* aqueous-phase ligand substitution step [HfF<sub>3</sub>(OH)<sub>3</sub>]²⁻ + HF ⇄ [HfF<sub>4</sub>(OH)<sub>2</sub>]²⁻ + H<sub>2</sub>O: r2SCAN-D4/SMD//B3LYP-D4 with no outer waters (remark: not checked against measurements, and ωB97M-V/SMD's mean absolute error on binding constants is 8.1 log units) log10(K<sub>eq</sub>) at T = 25 °C 14.1